Simulation summary

WC gives BaSrLa2Cu2S6 [Amm2] (remark: doubtful: it includes the strain energy of another functional's geometry) a mixing energy relative to BaLaCuS3 and SrLaCuS3 in the Cmcm structure of 3.556 meV atom⁻¹.